DFT results

Compound	Case	Functional	Remark	Log10 of the equilibrium constant at 25 °C
ligand exchange between [Hf(C2H4NO2)(OH)5]²⁻ and C2H5NO2 in water (yielding [Hf(C2H4NO2)2(OH)4]²⁻ + H2O)	ligand, in any protonation state: glycinate	PBE0-D3(BJ)/SMD//B3LYP-D4 with no outer waters	not checked against measurements, and ωB97M-V/SMD's mean absolute error on binding constants is 9.3 log units	3.4
the aqueous equilibrium [TaO(OH)3(H2O)2] + C6H6O3 ⇌ [Ta(C6H5O3)(OH)4] + 2 H2O	ligand, in any protonation state: maltolate	PBE0-D3(BJ)/SMD//B3LYP-D4 with 12 explicit outer waters	not checked against measurements, and ωB97M-V/SMD's mean absolute error on binding constants is 2.5 log units	8.2